LaAuIn [P-62m] was studied in optB88-vdW, where its electronic density of states near the Fermi level (within about 0.2 eV) equals 0.513 states/eV per atom.
TaW3Ag [Cm] (+2% uniaxial strain along [001], other dimensions held) was studied in DFT-PBEsol (remark: doubtful: the average over energy may be far from the value at the Fermi level itself, and can even change the other way), where its electronic density of states near the Fermi level (within about 0.2 eV) equals 0.647 states/eV per atom.
Within r2SCAN+D3(BJ), Hg [P6/mmm] (-0.8% uniaxial strain along [0001]) (remark: doubtful) is found to have an electronic density of states near the Fermi level (within about 0.2 eV) of 0.148 states/eV per atom.
Within PBE+D3(BJ), CsCl-type LuHg [Pm-3m] is found to have an electronic density of states near the Fermi level (within about 0.2 eV) of 0.672 states/eV per atom and a mean Fermi velocity ⟨vF⟩ of 5.396 10⁵ m/s.
Au1 Cu3 Sn4 [P2/m] was studied in WC, where its electronic density of states near the Fermi level (within about 0.2 eV) equals 0.319 states/eV per atom.
B2 MgAg (under 2 GPa) was studied in vdW-DF-C09, where its electronic density of states near the Fermi level (within about 0.2 eV) equals 0.269 states/eV per atom and its mean Fermi velocity ⟨vF⟩ equals 13.47 10⁵ m/s.
Within DFT-PBE, ordered NiGe₀.₂₅Si₀.₇₅ [Pm] is found to have an electronic density of states near the Fermi level (within about 0.2 eV) of 0.262 states/eV per atom.
Pt1 Rh1 [R3̄m] (applied [11̄00]–[112̄0] shear of +3.6%) was studied in DFT-r2SCAN, where its electronic density of states near the Fermi level (within about 0.2 eV) equals 1.626 states/eV per atom, its mean Fermi velocity ⟨vF⟩ equals 4.382 10⁵ m/s, its elastic strain energy equals 5.475 meV per atom and its shear stress equals 3.489 GPa.
Within DFT-PBE, Fe1 O6 Sc1 Ti2 [R3] is found to have an electronic density of states near the Fermi level (within about 0.2 eV) of 0.367 states/eV per atom, a spin polarization around the Fermi energy of -99.34 % and a largest atomic spin magnetic moment of 3.353 μB.
Within DFT (LDA), dhcp Al (input structure in space group P63/mmc) is found to have an electronic density of states near the Fermi level (within about 0.2 eV) of 0.400 states/eV per atom, a mean Fermi velocity ⟨vF⟩ of 13.08 10⁵ m/s, a Voigt–Reuss–Hill shear modulus of 30.32 GPa, a Young's modulus (Voigt–Reuss–Hill average) of 81.15 GPa, an elastic stiffness coefficient c11 of 128.9 GPa and an elastic stiffness coefficient c12 of 61.91 GPa. In the lab, Al (Fm-3m) shows a shear modulus of 25 GPa (approximate). In the lab, Al (fcc, Fm-3m) shows a Young's modulus of 70 GPa.
Within SCAN, Fe1 Mn1 O6 Sb2 [R3] (remark: not the ground state) is found to have an electronic density of states near the Fermi level (within about 0.2 eV) of 0.406 states/eV per atom, a spin polarization around the Fermi energy of -32.12 % and a largest atomic spin magnetic moment of 3.816 μB.
Within DFT-PBEsol, Au2 Bi1 [Fd3̄m] is found to have an electronic density of states near the Fermi level (within about 0.2 eV) of 0.224 states/eV per atom.
Within DFT (LDA), Ge2 Si2 V3 W1 [Pm] is found to have an electronic density of states near the Fermi level (within about 0.2 eV) of 0.648 states/eV per atom.
Mo2Rh3 [P-3m1] was studied in DFT-PBE, where its electronic density of states near the Fermi level (within about 0.2 eV) equals 1.352 states/eV per atom.
A free-standing 2D crystal of Al2 O4 Zn1 was studied in DFT-PBEsol, where its electronic density of states near the Fermi level (within about 0.2 eV) equals 0.115 states/eV per atom and its average two-dimensional elastic modulus E2D equals 85.11 N/m.
Within DFT-r2SCAN, Sr2Ti2Sb2OF2 [I4/mmm] is found to have an electronic density of states near the Fermi level (within about 0.2 eV) of 0.406 states/eV per atom.
Au1 Ni5 Sn2 [Amm2] (-1.5% [010] uniaxial strain) was studied in DFT-PBEsol, where its electronic density of states near the Fermi level (within about 0.2 eV) equals 0.575 states/eV per atom, its elastic strain energy equals 1.458 meV per atom and its σ_uniaxial (tensile > 0) equals -2.450 GPa.
Au1 Bi1 Hg2 [F4̄3m] (under 3 GPa) was studied in r2SCAN+rVV10, where its electronic density of states near the Fermi level (within about 0.2 eV) equals 0.483 states/eV per atom and its mean Fermi velocity ⟨vF⟩ equals 8.432 10⁵ m/s.
BiAlSb2Te6 [R3m] was studied in r2SCAN+D4, where its electronic density of states near the Fermi level (within about 0.2 eV) equals 0.027 states/eV per atom.
Within PW91, Mo is found to have an electronic density of states near the Fermi level (within about 0.2 eV) of 0.632 states/eV per atom and a mean Fermi velocity ⟨vF⟩ of 7.863 10⁵ m/s.
Within SCAN, Eu2AgCuAs2 [P-6m2] (on the lattice of Eu2AgCuP2) (remark: doubtful) is found to have an electronic density of states near the Fermi level (within about 0.2 eV) of 0.662 states/eV per atom and a spin polarization around the Fermi energy of 95.97 %.
Within DFT-r2SCAN, Ge2 Pb1 Si1 [Pmm2] (remark: doubtful) is found to have an electronic density of states near the Fermi level (within about 0.2 eV) of 0.044 states/eV per atom.
Within SCAN, B2 Co1 Ni1 [P2₁/m] is found to have an electronic density of states near the Fermi level (within about 0.2 eV) of 0.463 states/eV per atom.
Within DFT (LDA), GeSi4C4Sn [P3m1] is found to have an electronic density of states near the Fermi level (within about 0.2 eV) of 0.142 states/eV per atom.
Ni1 Si2 [Fm3̄m] (-3% [001] uniaxial strain) was studied in revPBE, where its electronic density of states near the Fermi level (within about 0.2 eV) equals 0.303 states/eV per atom, its mean Fermi velocity ⟨vF⟩ equals 6.865 10⁵ m/s, its elastic strain energy equals 3.030 meV per atom and its σ_uniaxial (tensile > 0) equals -2.095 GPa.
Within DFT-PBEsol, ordered PtSi₀.₅Ge₀.₅ [Pmc2₁] (ε = +1.5% along [100], all other strain components zero) is found to have an electronic density of states near the Fermi level (within about 0.2 eV) of 0.236 states/eV per atom.
Within PW91, As1 Bi1 Ca1 Sn2 [P3m1] is found to have an electronic density of states near the Fermi level (within about 0.2 eV) of 0.580 states/eV per atom.
Within DFT (LDA), CuGeO2 [P4/nmm] (on the lattice of SnGeO2) (remark: doubtful) is found to have an electronic density of states near the Fermi level (within about 0.2 eV) of 0.256 states/eV per atom.
Cr3 Si1 [Fm3̄m] (+3% biaxial (110) strain at constant perpendicular cell length) was studied in revPBE (remark: doubtful), where its electronic density of states near the Fermi level (within about 0.2 eV) equals 0.651 states/eV per atom, its mean Fermi velocity ⟨vF⟩ equals 2.337 10⁵ m/s, its spin polarization around the Fermi energy equals -79.46 % and its largest atomic spin magnetic moment equals 1.536 μB.
Within GFN1-xTB (tight binding), GeSi3C3Sn [P3m1] (-0.5% uniaxial strain along [1-100]) is found to have an electronic density of states near the Fermi level (within about 0.2 eV) of 0.120 states/eV per atom, an elastic strain energy of 0.409 meV per atom and a σ_uniaxial (tensile > 0) of -0.924 GPa.
Cd1 Pb1 Se2 [P6̄m2] was studied in PBE+D3 (remark: doubtful), where its electronic density of states near the Fermi level (within about 0.2 eV) equals 0.038 states/eV per atom.
Within DFT-PBE, Ni2 Pd1 Pt1 Si4 [Pm] (biaxially strained by +2% in the (100) plane) is found to have an electronic density of states near the Fermi level (within about 0.2 eV) of 0.300 states/eV per atom, an elastic strain energy of 9.132 meV per atom and a mean in-plane stress (negative in compression) of 5.149 GPa.